Calculated properties

AsBaLi in P63/mmc, No. 194 was studied in the RPA on formation and cohesion (on PBEsol's orbitals) (remark: from grey As), where its formation energy in the random phase approximation equals -1.15 eV/atom.

CaNi2P2 in I4/mmm was studied in the RPA on formation and cohesion (on PBEsol's orbitals), where its formation energy in the random phase approximation equals -0.82 eV/atom.

Within the RPA on formation and cohesion (on PBEsol's orbitals), GaGeLa in I41md, No. 109 is found to have a formation energy in the random phase approximation of -0.81 eV/atom.

Within the RPA on formation and cohesion (on PBEsol's orbitals), 1T-CCl2Sc2 in P-3m1, No. 164 is found to have a formation energy in the random phase approximation of -1.77 eV/atom and an E_coh (RPA) of 5.03 eV/atom.

Within the RPA on formation and cohesion (on PBEsol's orbitals), Bi2Pt in P31m, No. 157 is found to have a formation energy in the random phase approximation of -0.24 eV/atom.

3R-Cl2Zr was studied in the RPA on formation and cohesion (on PBEsol's orbitals) (remark: from hcp Zr), where its formation energy in the random phase approximation equals -1.84 eV/atom. When Cl2Zr (phase not stated) is measured, the formation enthalpy is -1.734 eV/atom (298.15 K).

Within the RPA on formation and cohesion (on PBEsol's orbitals), CsN2V in Fd-3m, No. 227 is found to have a formation energy in the random phase approximation of -0.72 eV/atom and an E_coh (RPA) of 4.55 eV/atom.

LaNiPt4 in P-6m2, No. 187 was studied in the RPA on formation and cohesion (on PBEsol's orbitals), where its formation energy in the random phase approximation equals -0.69 eV/atom.

Within the RPA on formation and cohesion (on PBEsol's orbitals), AuCu3-type Tl3Y is found to have a formation energy in the random phase approximation of -0.29 eV/atom and an E_coh (RPA) of 2.90 eV/atom.

PtSiSr in P213, No. 198 was studied in the RPA on formation and cohesion (on PBEsol's orbitals), where its formation energy in the random phase approximation equals -0.97 eV/atom.

SnTe2S6 in R-3 was studied in the RPA on formation and cohesion (on PBEsol's orbitals) (remark: from white Sn), where its formation energy in the random phase approximation equals -0.12 eV/atom.

Within the RPA on formation and cohesion (on PBEsol's orbitals), PdSc2Si2 in P4/mbm, No. 127 is found to have a formation energy in the random phase approximation of -0.92 eV/atom and an E_coh (RPA) of 4.81 eV/atom.